Computed values

B1 MgO, B$_{Mg}$–B$_{Mg}$ pair, charge -1, spin 1/2, about C2v symmetry, nucleus: B with 2 O at 1.44 to 1.50 Å, 1 B at 1.55 Å and 1 Mg at 2.39 Å, part of the defect and with the most spin, mean of 2 alike
functional: r²SCAN on HSE06 geometries
quadrupole coupling eQVzz/h of ¹¹B: -2.50 MHz
net spin on the atom (in its Voronoi cell): 0.321 electrons

4H-SiC (P63mc), B on C's site next to S on C's site, 4H polytype, charge 0, spin 1/2, on the hexagonal site of C and the quasi-cubic site of C, about C1 symmetry, nucleus: B with 4 Si at 1.87 to 1.92 Å, part of the defect, 4.82 Å from the atom with the most spin
functional: hybrid DFT (HSE06)
remark: probably depends on the cell's size
quadrupole coupling eQVzz/h of ¹¹B: -0.19 MHz
net spin on the atom (in its Voronoi cell): 0.000 electrons

w-AlN, B$_{Al}$–Y$_{Al}$ pair, charge -1, spin 1/2, about Cs symmetry, nucleus: B with 3 N at 1.52 to 1.59 Å and 2 Al at 2.38 to 2.39 Å, part of the defect and with the most spin
functional: r²SCAN on HSE06 geometries
quadrupole coupling eQVzz/h of ¹¹B: -0.34 MHz
net spin on the atom (in its Voronoi cell): 0.433 electrons